DFT results

Calculations on SiH3CH3* → CH3* + SiH3* over NiSi(111) terminated by Ni and Si, CH2CHCH2 precoverage 1.7 nm⁻² (1.16 nm² surface supercell) with r2SCAN+rVV10//rev-vdW-DF2 (remark: the same calculation in rev-vdW-DF2 missed its lab check on clean surfaces' barriers; the clean surface was searched harder than the layer; it binds differently on the clean surface) yield an energy of the transition state less that on the clean surface, both relative to the gas of -0.56 eV.